Computed values

orthorhombic Fe2CoNi3 intermetallic in Cmmm, (1 0 0)-oriented surface, slab thickness = 6.9 Å by MEAM (force field) => surface energy γ 2.1 J/m^2
scheelite-type lithium scandium tetrafluoride, (0 0 1)-oriented surface, slab thickness = 7.5 Å by LDA (remark: doubtful: it includes the strain energy of another functional's geometry) => surface energy γ 0.8 J/m^2
RuRh2 in P-3m1, (11-20) surface, 4.0 Å film by optB86b-vdW (remark: doubtful: it includes the strain energy of another functional's geometry) => surface energy γ 3.0 J/m^2
trigonal Fe3Co2Pt intermetallic in P-3m1, (10-10)-oriented surface, slab thickness = 14.0 Å by EAM (force field) => surface energy γ 2.3 J/m^2
Ca4PdAg in P4/mcc, (101) surface, 9.5 Å film by PBEsol => surface energy γ 0.6 J/m^2
tetragonal Mg2Pd3Zn intermetallic in P4/mmm, (1 0 1)-oriented surface, slab thickness = 11.4 Å by LDA (remark: doubtful: it includes the strain energy of another functional's geometry) => surface energy γ 2.0 J/m^2
hexagonal TaSn2 intermetallic in P6_422, (0001)-oriented surface, slab thickness = 9.8 Å by r2SCAN-L (remark: doubtful: it includes the strain energy of another functional's geometry) => surface energy γ 1.2 J/m^2
orthorhombic Cd3Se2Te in Imm2, (0 1 0)-oriented surface, slab thickness = 13.2 Å by r2SCAN => surface energy γ 0.4 J/m^2
orthorhombic Fe3Ni2 intermetallic in Pmna, (0 0 1)-oriented surface, slab thickness = 11.3 Å by PBEsol => surface energy γ 2.5 J/m^2
TaNiSi in Pnma, (100) surface, 12.3 Å film by r2SCAN => surface energy γ 3.1 J/m^2
tetragonal Y4IrAg3 intermetallic in P4/mmm, (1 1 0)-oriented surface, slab thickness = 4.9 Å by PBEsol => surface energy γ 1.1 J/m^2
orthorhombic Cr5Fe3 intermetallic in Cmmm, (0 1 0)-oriented surface, slab thickness = 7.9 Å by PBEsol (remark: doubtful: the cells may be in different spin or electronic states, so their differences needn't come from the stated change) => surface energy γ 3.3 J/m^2
monoclinic Hf2Ni2Zn3 intermetallic in C2/m, (1 0 0)-oriented surface, slab thickness = 8.2 Å by PET-OMat-S (machine-learned potential) => surface energy γ 1.8 J/m^2
dittmarite-type KH2NiPO5, (1 0 0)-oriented surface, slab thickness = 11.0 Å by HSE06 => surface energy γ 0.5 J/m^2
tetragonal Ta5W4Ru intermetallic in P4/mmm, (1 1 0)-oriented surface, slab thickness = 4.5 Å by r2SCAN => surface energy γ 3.1 J/m^2
rhombohedral calcium plutonium oxide (CaPuO4) in R-3m, (11-20)-oriented surface, slab thickness = 7.7 Å by HSE06 (remark: doubtful: it includes the strain energy of another functional's geometry) => surface energy γ 0.6 J/m^2
Cd2Zn3SSe4 in C2, (100) surface, 9.1 Å film by r2SCAN+D4 (remark: doubtful: it includes the strain energy of another functional's geometry) => surface energy γ 0.8 J/m^2
orthorhombic In2CrTeO8 in Cmmm, (0 1 0)-oriented surface, slab thickness = 6.9 Å by PBEsol => surface energy γ 0.5 J/m^2
orthorhombic Pt2Cu intermetallic in Cmcm, (1 0 0)-oriented surface, slab thickness = 7.5 Å by r2SCAN+SOC (remark: doubtful: it includes the strain energy of another functional's geometry) => surface energy γ 2.0 J/m^2
trigonal ordered Mg0.25Zn0.75Te in P3m1, (11-20)-oriented surface, slab thickness = 8.7 Å by PET-OMAD-S+D3(BJ) (machine-learned potential) => surface energy γ 0.5 J/m^2
Ba4Ag2N in P21/m, (010) surface, 11.5 Å film by r2SCAN+SOC (remark: doubtful: it includes the strain energy of another functional's geometry) => surface energy γ 0.3 J/m^2
BaAg2GaSn in P4/nmm, (100) surface, 9.5 Å film by CHGNet 0.3.0 (machine-learned potential) => surface energy γ 0.3 J/m^2
ScZn2 in P63/mmc, (10-10) surface, 9.0 Å film by r2SCAN => surface energy γ 1.4 J/m^2
orthorhombic AgCuNiSn intermetallic in Ama2, (1 0 0)-oriented surface, slab thickness = 8.7 Å by HSE06 (remark: doubtful: it includes the strain energy of another functional's geometry) => surface energy γ 1.0 J/m^2